Lu2ScAlO6 (I4/m) by DFT-r2SCAN (remark: doubtful: it includes the strain energy of another functional's geometry) → E_f -3.58 eV per atom
Pb2SnTiO6 (Pmm2), under +2.25% shear between [100] and [001] by CHGNet 0.3.0 (machine-learned potential) → strain energy 0.591 meV/atom, tangential stress 0.518 GPa